Q: What does HSE06 give for Zr4LiC2Bi [P-6m2] (remark: doubtful: it includes the strain energy of another functional's geometry)?
A: The ΔH_f is -0.6 eV atom⁻¹.

Q: What does HSE06 give for Au6InSb [Pmm2] (remark: doubtful: it includes the strain energy of another functional's geometry)?
A: The ΔH_f is 0.0 eV atom⁻¹.

Task: estimate the BEEF-vdW result for Hf4Pt3Au [Pm].
Answer: volume per atom 19 Å³/atom

Task: estimate the optB86b-vdW result for Hf3TaSiGe [C2].
Answer: average DOS within approximately ±0.4 eV of the Fermi level 0.417 states/eV per atom

Task: estimate the HSE03 result for CrMn2I6 [C2/m] (biaxial ε_∥ = +1%, (001) plane).
Answer: maximum site-projected spin moment 4.545 μB

Q: What does PBEsol give for SiCoGe [Pnma] (-2% uniaxial strain along [010])?
A: The volume per atom is 14 Å³/atom.

Q: What does PET-OMat-S (machine-learned potential) give for Rh4NiCu5 [P3m1] (biaxial ε_∥ = +0.5%, (0001) plane)?
A: The volume per atom is 13 Å³/atom.

Q: What does MACE-MPA-0 (machine-learned potential) give for BaSrScFeO6 [F-43m]?
A: The Voigt–Reuss–Hill shear modulus is 62.25 GPa, the polycrystalline Young's modulus (Hill) is 158.7 GPa, the second-order elastic constant C11 is 194.0 GPa, the second-order elastic constant C12 is 78.69 GPa, the second-order elastic constant C44 is 65.51 GPa and the Voigt-Reuss-Hill Poisson ratio ν_VRH is 0.274.

Q: What does PBEsol give for TaAu2 [Cmmm] (on the lattice of TaRh2)?
A: The average DOS within approximately ±0.2 eV of the Fermi level is 0.846 states/eV per atom.

Task: estimate the HSE06 result for Nb2O5 [C2/m] (shear strain of +2.25% between the [100] and [010] directions).
Answer: electron band mass 0.73 m_0
Measurements on unstrained Nb2O5 (phase not stated) find an electron mass of 3 m_e (density-of-states).

Task: estimate the r2SCAN result for VRu2TiN4 [P3m1] (remark: doubtful: the average over energy may be far from the value at the Fermi level itself, and can even change the other way).
Answer: average DOS within approximately ±0.2 eV of the Fermi level 0.381 states/eV per atom

Task: estimate the GW (G0W0@r²SCAN) result for AgNbWO6 [P-421m].
Answer: theoretical bandgap energy 3.7 eV

Q: What does PET-OMat-S (machine-learned potential) give for MgIn2SiN4 [I-42m]?
A: The Voigt–Reuss–Hill shear modulus is 73.27 GPa, the polycrystalline Young's modulus (Hill) is 187.1 GPa, the second-order elastic constant C11 is 214.0 GPa, the second-order elastic constant C12 is 97.00 GPa, the second-order elastic constant C13 is 114.3 GPa and the second-order elastic constant C33 is 180.4 GPa.

Task: estimate the HSE06 result for Al5Sb3Se3 [Pmm2] (+0.8% uniaxial strain along [010]).
Answer: electron band mass 0.24 m_0

Task: estimate the PET-OMat-S (machine-learned potential) result for NiCdF6 [R-3].
Answer: lowest optical phonon frequency at Γ (imaginary shown as negative) 99.51 cm⁻¹

Task: estimate the MACE-MPA-0 (machine-learned potential) result for Pb2SeTe [Imma].
Answer: configurational energy (P4/mmm ordering taken as zero) -14.92 meV atom⁻¹